Q: What does r2SCAN+rVV10 give for a neutral native Mn interstitial (Mn_i) in Mn3Rb2Se4 (Ibam) (pure-element reservoirs, 36-atom supercell) (remark: not the ground state; doubtful: it includes the strain energy of another functional's geometry)?
A: The ΔE_f is 1.17 eV.

Task: estimate the DFT (PBEsol) result for the (11-20) surface of CuAl3 (R-3m) (7.0 Å film).
Answer: surface energy 1.17 J/m²

Task: estimate the r2SCAN meta-GGA result for the (100) surface of Nb2Ir2In (P4/mbm) (11.5 Å film).
Answer: WF 4.20 eV

Q: What does r2SCAN meta-GGA give for Na6AsBi (P-6m2)?
A: The V/N is 27.7 Å³/atom.

Task: estimate the r2SCAN-L result for SnAgY (P63mc) (remark: doubtful: it includes the strain energy of another functional's geometry).
Answer: formation energy from the elements -0.60 eV/atom

Task: estimate the DFT (PBEsol) result for a (001) slab of Ga6Ni5 (Immm) (thickness t = 11.9 Å).
Answer: surface energy 1.36 J/m²

Task: estimate the r2SCAN meta-GGA result for Ge substituting for Ga (site 3 of 3) in Ba2MgGa4Al3 (C222) (1 in 12).
Answer: a-axis length 6.454 angstrom, unit cell dimension b 6.483 angstrom, cell length c 11.14 angstrom, avg. dopant–NN distance (5 neighbors) 2.742 angstrom and lattice volume change on a per-atom basis -0.311 %

Q: What does DFT-LDA give for a (110) slab of Bi2LaSb2 (Cmcm) (thickness t = 8.8 Å)?
A: The D(E) averaged from about 0.2 eV below to about 0.2 eV above E_F is 0.608 states/eV per atom.

Q: What does PET-OMAD-S (machine-learned potential) give for PtCa2Si (P21/m)?
A: The bulk modulus is 57 GPa.

Task: estimate the HSEsol result for Sn3Ti2Se10 (P-1).
Answer: D(E) averaged from about 0.4 eV below to about 0.4 eV above E_F 0.231 states/eV per atom

Q: What does DFT-LDA give for the (010) surface of Cs4RuO4 (C2/m) (13.2 Å film)?
A: The ionization potential is 2.45 eV.

Q: What does DFT (PBEsol) give for neutral antisite Cr on the Si sublattice (CrSi) in chromium disilicide (Fddd) (supercell of 36 atoms)?
A: The M_tot per cell is 2.012 μB and the maximum site-projected spin moment is 1.769 μB.